{"compound": "additional Na atom in organosilicate glass (SiCOH) containing one CH3 group for every three Si", "system": "Fermi level at the middle of the band gap", "method": "DD-PBE0 on r2SCAN geometries", "remark": "not checked against measurements; the glass is a bond-switching model", "preferred charge state [e]": 1}
{"compound": "extra In atom in organosilicate glass (SiCOH) with one methyl group to each Si", "system": "Fermi level at the middle of the band gap", "method": "DD-PBE0 on r2SCAN geometries", "remark": "not checked against measurements; the glass is a bond-switching model", "preferred charge state [e]": 1}
{"compound": "SiC (silicon carbide)", "space_group": "No. 186", "system": "C-site N at the C-core 90° partial (Shockley type, basal plane), 4H polytype, Burgers vector 1/3⟨1-100⟩, line along ⟨11-20⟩, glide plane (0001), core structure: glide set, with the double-period reconstruction, one defect per 12.3 Å of line", "method": "HSE06 on r2SCAN geometries", "remark": "not checked against measurements", "most stable charge state at the dislocation core with the Fermi level at mid-gap [e]": 1, "thermodynamically stable defect charge state in bulk, midgap Fermi level [e]": 1, "charge transition level ε(+1/-1) at the dislocation core, relative to the bulk VBM [eV]": 1.87}
{"compound": "In atom inserted into amorphous SiBCN containing 8% H", "system": "Fermi level at the middle of the band gap", "method": "DD-PBE0 on r2SCAN geometries", "remark": "not checked against measurements; the glass is a bond-switching model; the guest binds to a flaw of the glass in some cells", "preferred charge state [e]": 1}
{"compound": "Al interstitial in a-Y₂O₃", "system": "Fermi level at the middle of the band gap", "method": "DD-PBE0 on r2SCAN geometries", "remark": "not checked against measurements; a learned potential made the glass", "preferred charge state [e]": 3}
{"compound": "an extra Na atom in amorphous Al2O3", "system": "Fermi level at mid-gap", "method": "DD-PBE0 on r2SCAN geometries", "remark": "not checked against measurements; a learned potential made the glass", "preferred charge state [e]": 1}
{"compound": "Cu interstitial in a-Hf₂Si₂O₅N₂", "system": "Fermi level at the middle of the band gap", "method": "DFT (r2SCAN)", "remark": "not checked against measurements; a learned potential made the glass", "preferred charge state [e]": 1}
{"compound": "Ca interstitial in a-Si₄O₅N₂", "system": "Fermi level at the middle of the band gap", "method": "DD-PBE0 on r2SCAN geometries", "remark": "not checked against measurements; a learned potential made the glass; no lower charge was tried", "preferred charge state [e]": 2}
{"compound": "an extra La atom in amorphous SiO2", "system": "Fermi level at mid-gap", "method": "HSE06 on r2SCAN geometries", "remark": "not checked against measurements; a learned potential made the glass", "preferred charge state [e]": 1}
{"compound": "Ge", "space_group": "Fd-3m", "system": "C on Ge's site at the 30° Shockley partial, Burgers vector 1/6⟨112⟩, line along ⟨110⟩, glide plane (111), core structure: glide set, with its core atoms paired along the line, one defect per 16.1 Å of line", "method": "HSE06 on r2SCAN geometries", "remark": "not checked against measurements; an electronic state is unsure", "most stable charge state at the dislocation core with the Fermi level at mid-gap [e]": 0.00, "thermodynamically stable defect charge state in bulk, midgap Fermi level [e]": 0.00}
{"compound": "GaAs (gallium arsenide)", "space_group": "No. 216", "system": "S on As's site at the Ga core of the perfect 60° dislocation, Burgers vector 1/2⟨110⟩, line along ⟨110⟩, glide plane (111), core structure: glide set, with a 5/7 ring and a single period, one defect per 16.0 Å of line", "method": "HSE06 on r2SCAN geometries", "remark": "not checked against measurements", "most stable charge state at the dislocation core with the Fermi level at mid-gap [e]": 1, "thermodynamically stable defect charge state in bulk, midgap Fermi level [e]": 1}
{"compound": "Cu interstitial in a-Ta₃N₅", "system": "Fermi level at the middle of the band gap", "method": "DD-PBE0 on r2SCAN geometries", "remark": "not checked against measurements; a learned potential made the glass", "preferred charge state [e]": 1}
{"compound": "Cu interstitial in a-SnO₂", "system": "Fermi level at the middle of the band gap", "method": "DD-PBE0 on r2SCAN geometries", "remark": "not checked against measurements; a learned potential made the glass", "preferred charge state [e]": 2}
{"compound": "Ge interstitial in a-InGaZnO₄", "system": "Fermi level at the middle of the band gap", "method": "PBEsol on r2SCAN geometries", "remark": "not checked against measurements; a learned potential made the glass; the cell was lower at charge +3, which isn't counted", "preferred charge state [e]": 4}
{"compound": "Sr interstitial in a-InGaZnO₄", "system": "Fermi level at the middle of the band gap", "method": "PBEsol on r2SCAN geometries", "remark": "not checked against measurements; a learned potential made the glass", "preferred charge state [e]": 2}
{"compound": "Sr interstitial in a-SiO₂", "system": "Fermi level at the middle of the band gap", "method": "PBEsol on r2SCAN geometries", "remark": "not checked against measurements; a learned potential made the glass", "preferred charge state [e]": 2}
{"compound": "Cu interstitial in a-LaAlO₃", "system": "Fermi level at the middle of the band gap", "method": "PBEsol on r2SCAN geometries", "remark": "not checked against measurements; a learned potential made the glass", "preferred charge state [e]": 1}
{"compound": "an extra K atom in amorphous ZrSiO4", "system": "Fermi level at mid-gap", "method": "r2SCAN+rVV10 on r2SCAN geometries", "remark": "not checked against measurements; a learned potential made the glass", "preferred charge state [e]": 1}
{"compound": "an extra Mg atom in amorphous Al2O3", "system": "Fermi level at mid-gap", "method": "DFT (r2SCAN)", "remark": "not checked against measurements; a learned potential made the glass", "preferred charge state [e]": 2}
{"compound": "In atom inserted into amorphous SiOCN containing 11% H", "system": "Fermi level at the middle of the band gap", "method": "r2SCAN+rVV10 on r2SCAN geometries", "remark": "not checked against measurements; the glass is a bond-switching model", "preferred charge state [e]": 1}
{"compound": "single In impurity atom in fluorosilicate glass (FSG) (SiOF) with 7% F", "system": "Fermi level at the middle of the band gap", "method": "PBEsol on r2SCAN geometries", "remark": "not checked against measurements; the glass is a bond-switching model", "preferred charge state [e]": 1}
{"compound": "Li interstitial in a-Y₂Si₂O₇", "system": "Fermi level at the middle of the band gap", "method": "DD-PBE0 on r2SCAN geometries", "remark": "not checked against measurements; a learned potential made the glass", "preferred charge state [e]": 1}
{"compound": "an extra Pb atom in amorphous InGaZnO4", "system": "Fermi level at mid-gap", "method": "PBEsol on r2SCAN geometries", "remark": "not checked against measurements; a learned potential made the glass", "preferred charge state [e]": 2}
{"compound": "extra Li atom in organosilicate glass (SiCOH) with one methyl group to each Si", "system": "Fermi level at the middle of the band gap", "method": "DFT (r2SCAN)", "remark": "not checked against measurements; the glass is a bond-switching model", "preferred charge state [e]": 1}
{"compound": "Zn interstitial in a-Al₂SiO₅", "system": "Fermi level at the middle of the band gap", "method": "r2SCAN+rVV10 on r2SCAN geometries", "remark": "not checked against measurements; a learned potential made the glass", "preferred charge state [e]": 2}
{"compound": "single Li impurity in phosphosilicate glass at 1 P : 8 Si", "system": "Fermi level at the middle of the band gap", "method": "PBEsol on r2SCAN geometries", "remark": "not checked against measurements; the glass is a bond-switching model", "preferred charge state [e]": 1}
{"compound": "single Bi impurity atom in fluorosilicate glass (FSG) (SiOF) with 7% F", "system": "Fermi level at the middle of the band gap", "method": "DFT (r2SCAN)", "remark": "not checked against measurements; the glass is a bond-switching model", "preferred charge state [e]": 0.00}
{"compound": "an extra Cu atom in amorphous Ga2O3", "system": "Fermi level at mid-gap", "method": "PBEsol on r2SCAN geometries", "remark": "not checked against measurements; a learned potential made the glass", "preferred charge state [e]": 2}
{"compound": "Na interstitial in a-Nb₂O₅", "system": "Fermi level at the middle of the band gap", "method": "PBEsol on r2SCAN geometries", "remark": "not checked against measurements; a learned potential made the glass", "preferred charge state [e]": 1}
{"compound": "Li interstitial in a-TiO₂", "system": "Fermi level at the middle of the band gap", "method": "PBEsol on r2SCAN geometries", "remark": "not checked against measurements; a learned potential made the glass", "preferred charge state [e]": 1}
{"compound": "extra Ru atom in organosilicate glass (SiCOH) with one methyl group to each Si", "system": "Fermi level at the middle of the band gap", "method": "r2SCAN+rVV10 on r2SCAN geometries", "remark": "not checked against measurements; the glass is a bond-switching model; a higher charge may be more stable", "preferred charge state [e]": 0.00}
{"compound": "one excess Y atom in hydrogenated a-SiCN at 39 at.% H", "system": "Fermi level at the middle of the band gap", "method": "r2SCAN+rVV10 on r2SCAN geometries", "remark": "not checked against measurements; the glass is a bond-switching model", "preferred charge state [e]": 1}